compound  space group  case  functional  remark  density of states within about 0.2 eV of the Fermi level [states/eV per atom]
fluorite-type LuH2 (111)  -  14.5 Å film  revPBE+D3(BJ)  -  0.160
NbRu2Al  Fm-3m  (110) surface, 8.6 Å film  DFT-r2SCAN  -  0.491
MnFe  -  (101) film, about 8 Å thick ({111} on the underlying cubic axes)  DFT-PBEsol  doubtful  1.401
Ag2Cd (100)  Immm  9.1 Å film  DFT-PBE  -  0.351
ordered Ga0.5Al0.5Sb (010)  Cm  11.2 Å film  DFT-r2SCAN  -  0.260
Ag2CuSn  P21/m  (010) surface, 9.1 Å film  RPBE  -  0.261
4H-NbSe2  -  2D form, 2 layers  PBE+D3(BJ)  -  0.861
MoSeTe  Pm  2D form, 1 layer  DFT (LDA)  -  0.305
ThSb2 (100)  P4/nmm  8.7 Å film  rev-vdW-DF2  -  0.700
TaGeC2 (10-10)  P6_3mc  11.3 Å film  r²SCAN+rVV10  -  0.254
ordered PtGe0.5Si0.5  -  film, in (010) orientation,, about 12 Å thick (on the ordered crystal's own axes), with Pd for the outermost Ge  DFT-PBE  -  0.329
Ti2Zn  -  film, in (001) orientation,, about 11 Å thick  DFT-r2SCAN  -  1.234
Cd2SSe  P4/mmm  (110) surface, 13.8 Å film  DFT-PBEsol  doubtful  0.110
WSi2  -  (001) film, about 12 Å thick, with Ge for the outermost Si  DFT-PBE  -  0.660
CuSe  -  film, in (110) orientation,, about 8 Å thick  DFT-r2SCAN  -  0.808
TiMoN2 (10-10)  P-3m1  7.4 Å film  DFT-PBE  -  0.596